Computed values

Calculations on ErHo₂Na₃S₆ (C2/m) with r²SCAN yield an electron density-of-states effective mass of 1.4 mₑ, a Nc at 300 K of 4.1e+19 per cm³, a gap to the next-higher conduction band of 0.44 eV, a mh of 0.97 mₑ, a valence-band density-of-states effective mass of 1.9 mₑ and an effective density of states in the valence band at 300 K of 6.6e+19 per cm³.
With r²SCAN, we obtain for ThS₂ (Fm3̄m) an electron density-of-states effective mass of 5.4 mₑ, a Nc at 300 K of 3.1e+20 per cm³, a gap to the next-higher conduction band of 0.00 eV, a mh of 0.68 mₑ, a valence-band density-of-states effective mass of 5.0 mₑ and an effective density of states in the valence band at 300 K of 2.8e+20 per cm³.
With r²SCAN, we obtain for TaRuAs (F-43m) an electron density-of-states effective mass of 0.69 mₑ, a Nc at 300 K of 1.5e+19 per cm³, a gap to the next-higher conduction band of 1.22 eV, a mh of 0.65 mₑ, a valence-band density-of-states effective mass of 2.6 mₑ and an effective density of states in the valence band at 300 K of 1.1e+20 per cm³.
With r²SCAN, we obtain for Bi₂CaBa₃O₉ (P3̄m1) an electron density-of-states effective mass of 0.24 mₑ, a Nc at 300 K of 3e+18 per cm³, a gap to the next-higher conduction band of 4.19 eV, a mh of 2.3 mₑ, a valence-band density-of-states effective mass of 6.5 mₑ and an effective density of states in the valence band at 300 K of 4.1e+20 per cm³.
With r2SCAN+rVV10, we obtain for UNd₂Se₅ (Pnma) an electron density-of-states effective mass of 1.2 mₑ, a Nc at 300 K of 3.1e+19 per cm³, a CB1–CB2 separation within the CBM spin channel of 0.29 eV, a mh of 1.8 mₑ, a valence-band density-of-states effective mass of 2.7 mₑ and an effective density of states in the valence band at 300 K of 1.1e+20 per cm³.
With r²SCAN, we obtain for Sc₃O₃N (P2₁/m) an electron density-of-states effective mass of 1.3 mₑ, a Nc at 300 K of 3.8e+19 per cm³, a gap to the next-higher conduction band of 0.76 eV, a mh of 1.5 mₑ, a valence-band density-of-states effective mass of 3.2 mₑ and an effective density of states in the valence band at 300 K of 1.4e+20 per cm³.
Calculations on K₂SiSeS₂ (C2/m) with r2SCAN+rVV10 yield an electron density-of-states effective mass of 0.97 mₑ, a Nc at 300 K of 2.4e+19 per cm³, a gap to the next-higher conduction band of 0.92 eV, a mh of 1.6 mₑ, a valence-band density-of-states effective mass of 1.6 mₑ and an effective density of states in the valence band at 300 K of 5.1e+19 per cm³.
With r2SCAN+rVV10, we obtain for BeNa₂GeTe₄ (I4̄) an electron density-of-states effective mass of 1.0 mₑ, a Nc at 300 K of 2.6e+19 per cm³, a gap to the next-higher conduction band of 1.89 eV, a mh of 0.53 mₑ, a valence-band density-of-states effective mass of 0.54 mₑ and an effective density of states in the valence band at 300 K of 1e+19 per cm³.
Calculations on Cs2Au2P2S6 (C2/m) with r2SCAN+rVV10 yield an electron density-of-states effective mass of 0.69 mₑ, a Nc at 300 K of 1.4e+19 per cm³, a gap to the next-higher conduction band of 0.60 eV, a mh of 1.6 mₑ, a valence-band density-of-states effective mass of 2.0 mₑ and an effective density of states in the valence band at 300 K of 7e+19 per cm³.
Calculations on CaAgK₂Cl₅ (Cmc2₁) with r2SCAN+rVV10 yield an electron density-of-states effective mass of 0.48 mₑ, a Nc at 300 K of 8.4e+18 per cm³, a gap to the next-higher conduction band of 0.67 eV, a mh of 3.4 mₑ, a valence-band density-of-states effective mass of 4.3 mₑ and an effective density of states in the valence band at 300 K of 2.2e+20 per cm³.
With r²SCAN, we obtain for BaCdSe₂O₈ (R3̄) an electron density-of-states effective mass of 0.48 mₑ, a Nc at 300 K of 8.3e+18 per cm³, a gap to the next-higher conduction band of 1.64 eV, a mh of 5.4 mₑ, a valence-band density-of-states effective mass of 18 mₑ and an effective density of states in the valence band at 300 K of 1.9e+21 per cm³.
Calculations on ZrCsBS₄ (P2₁/m) with r²SCAN yield an electron density-of-states effective mass of 1.9 mₑ, a Nc at 300 K of 6.7e+19 per cm³, a gap to the next-higher conduction band of 0.32 eV, a mh of 0.99 mₑ, a valence-band density-of-states effective mass of 3.8 mₑ and an effective density of states in the valence band at 300 K of 1.9e+20 per cm³.
With r2SCAN+rVV10, we obtain for Ga₂Se₂S (I4₁md) an electron density-of-states effective mass of 0.68 mₑ, a Nc at 300 K of 1.4e+19 per cm³, a gap to the next-higher conduction band of 0.15 eV, a mh of 0.64 mₑ, a valence-band density-of-states effective mass of 1.7 mₑ and an effective density of states in the valence band at 300 K of 5.8e+19 per cm³.
Calculations on AlPd₂Ti₂Sb (I4̄2d) with r²SCAN yield an electron density-of-states effective mass of 1.4 mₑ, a Nc at 300 K of 4.2e+19 per cm³, a gap to the next-higher conduction band of 0.00 eV, a mh of 2.0 mₑ, a valence-band density-of-states effective mass of 8.2 mₑ and an effective density of states in the valence band at 300 K of 5.9e+20 per cm³.
Calculations on HoP₅ (P2₁/m) with r²SCAN yield an electron density-of-states effective mass of 0.72 mₑ, a Nc at 300 K of 1.5e+19 per cm³, a gap to the next-higher conduction band of 0.74 eV, a mh of 0.74 mₑ, a valence-band density-of-states effective mass of 0.75 mₑ and an effective density of states in the valence band at 300 K of 1.6e+19 per cm³.
With r2SCAN+rVV10, we obtain for BiSnSr₂P (P2₁/m) an electron density-of-states effective mass of 0.23 mₑ, a Nc at 300 K of 2.7e+18 per cm³, a gap to the next-higher conduction band of 0.81 eV, a mh of 1.2 mₑ, a valence-band density-of-states effective mass of 1.8 mₑ and an effective density of states in the valence band at 300 K of 5.9e+19 per cm³.
Calculations on 6H-Ta₂SrBa₃O₉ with r²SCAN yield an electron density-of-states effective mass of 1.8 mₑ, a Nc at 300 K of 6e+19 per cm³, a gap to the next-higher conduction band of 0.07 eV, a mh of 12 mₑ, a valence-band density-of-states effective mass of 19 mₑ and an effective density of states in the valence band at 300 K of 2.1e+21 per cm³.
Calculations on Fr5PaO5 (C2/m) with r2SCAN+rVV10 yield an electron density-of-states effective mass of 0.47 mₑ, a Nc at 300 K of 8.1e+18 per cm³, a gap to the next-higher conduction band of 1.91 eV, a mh of 2.1 mₑ, a valence-band density-of-states effective mass of 3.1 mₑ and an effective density of states in the valence band at 300 K of 1.4e+20 per cm³.
Calculations on Pt₄TiZr₂Sb₄ (I4̄2m) with r²SCAN yield an electron density-of-states effective mass of 0.40 mₑ, a Nc at 300 K of 6.3e+18 per cm³, a gap to the next-higher conduction band of 0.16 eV, a mh of 0.49 mₑ, a valence-band density-of-states effective mass of 1.5 mₑ and an effective density of states in the valence band at 300 K of 4.8e+19 per cm³.
With r2SCAN+rVV10, we obtain for Cs2Pu2HfSe6 (C2/m) an electron density-of-states effective mass of 6.5 mₑ, a Nc at 300 K of 4.2e+20 per cm³, a CB1–CB2 separation within the CBM spin channel of 0.01 eV, an energy offset to the CBM of the other spin channel of 0.60 eV, a mh of 0.68 mₑ and a valence-band density-of-states effective mass of 0.89 mₑ.
Calculations on UK₂O₂S₂ (C2/m) with r²SCAN yield an electron density-of-states effective mass of 27 mₑ, a Nc at 300 K of 3.5e+21 per cm³, a gap to the next-higher conduction band of 0.00 eV, a mh of 5.2 mₑ, a valence-band density-of-states effective mass of 12 mₑ and an effective density of states in the valence band at 300 K of 9.9e+20 per cm³.
With r2SCAN+rVV10, we obtain for Be₄Na₃RbCl₁₂ (R32) an electron density-of-states effective mass of 0.46 mₑ, a Nc at 300 K of 7.8e+18 per cm³, a gap to the next-higher conduction band of 0.73 eV, a valence-band density-of-states effective mass of 12 mₑ, an effective density of states in the valence band at 300 K of 1.1e+21 per cm³ and an energy separation ΔE to the next valence band of 0.11 eV.
With r2SCAN+rVV10, we obtain for GaH4Br (P1) an electron density-of-states effective mass of 2.7 mₑ, a Nc at 300 K of 1.1e+20 per cm³, a gap to the next-higher conduction band of 0.76 eV, a mh of 1.5 mₑ, a valence-band density-of-states effective mass of 3.8 mₑ and an effective density of states in the valence band at 300 K of 1.9e+20 per cm³.
With r2SCAN+U+rVV10, we obtain for MnLi₃Na₃I₈ (R3̄m) an electron density-of-states effective mass of 1.5 mₑ, a Nc at 300 K of 4.5e+19 per cm³, a CB1–CB2 separation within the CBM spin channel of 0.00 eV, a mh of 1.6 mₑ, a valence-band density-of-states effective mass of 2.3 mₑ and an effective density of states in the valence band at 300 K of 8.9e+19 per cm³.
Calculations on NaCrTiS4 (Cm) with r²SCAN yield an electron density-of-states effective mass of 4.8 mₑ, a Nc at 300 K of 2.6e+20 per cm³, a CB1–CB2 separation within the CBM spin channel of 0.02 eV, a mh of 0.77 mₑ, a valence-band density-of-states effective mass of 1.7 mₑ and an effective density of states in the valence band at 300 K of 5.8e+19 per cm³.
With r²SCAN, we obtain for PdCuKSe₅ (P2₁/m) an electron density-of-states effective mass of 2.5 mₑ, a Nc at 300 K of 9.6e+19 per cm³, a gap to the next-higher conduction band of 0.17 eV, a mh of 1.4 mₑ, a valence-band density-of-states effective mass of 2.6 mₑ and an effective density of states in the valence band at 300 K of 1e+20 per cm³.
With r²SCAN, we obtain for CsIOF₄ (Pnma) an electron density-of-states effective mass of 5.1 mₑ, a Nc at 300 K of 2.9e+20 per cm³, a gap to the next-higher conduction band of 0.00 eV, a mh of 18 mₑ, a valence-band density-of-states effective mass of 19 mₑ and an effective density of states in the valence band at 300 K of 2e+21 per cm³.
Calculations on PdCsP₂O₇ (C2) with r²SCAN yield an electron density-of-states effective mass of 6.0 mₑ, a Nc at 300 K of 3.7e+20 per cm³, a CB1–CB2 separation within the CBM spin channel of 0.45 eV, a mh of 21 mₑ, a valence-band density-of-states effective mass of 13 mₑ and an effective density of states in the valence band at 300 K of 1.2e+21 per cm³.
With r2SCAN+rVV10, we obtain for Cr₂K₂SiSe₆ (C2/m) an electron density-of-states effective mass of 4.4 mₑ, a Nc at 300 K of 2.3e+20 per cm³, a CB1–CB2 separation within the CBM spin channel of 0.02 eV, a mh of 0.95 mₑ, a valence-band density-of-states effective mass of 2.1 mₑ and an effective density of states in the valence band at 300 K of 7.4e+19 per cm³.
Calculations on Ti₄CaO₈ (C2/m) with r2SCAN+U yield an electron density-of-states effective mass of 2.0 mₑ, a Nc at 300 K of 7.1e+19 per cm³, a CB1–CB2 separation within the CBM spin channel of 0.00 eV, an energy offset to the CBM of the other spin channel of 0.05 eV, a mh of 2.8 mₑ and a valence-band density-of-states effective mass of 5.0 mₑ.
With r2SCAN+rVV10, we obtain for SrTlNaCl₆ (P3̄1c) an electron density-of-states effective mass of 1.2 mₑ, a Nc at 300 K of 3.2e+19 per cm³, a gap to the next-higher conduction band of 0.17 eV, a mh of 4.2 mₑ, a valence-band density-of-states effective mass of 8.3 mₑ and an effective density of states in the valence band at 300 K of 6e+20 per cm³.
With r²SCAN, we obtain for Ba3InAl2O8 (C2/m) an electron density-of-states effective mass of 5.6 mₑ, a Nc at 300 K of 3.3e+20 per cm³, a CB1–CB2 separation within the CBM spin channel of 3.90 eV, an energy offset to the CBM of the other spin channel of 3.14 eV, a mh of 2.9 mₑ and a valence-band density-of-states effective mass of 4.8 mₑ.